Crystal & Space group & Method & Result \\
\hline
Os2FeSb & Fm-3m & DFT (r2SCAN) & ρ 15.36 g/cc; energy relative to competing phases 413 meV atom⁻¹; cohesive energy 5.47 eV atom⁻¹; density of states at the Fermi level 0.59 per eV per atom \\
HgXe35 & P-6m2, hexagonal & rev-vdW-DF2 & ρ 3.72 g/cc; energy relative to competing phases 7 meV atom⁻¹ \\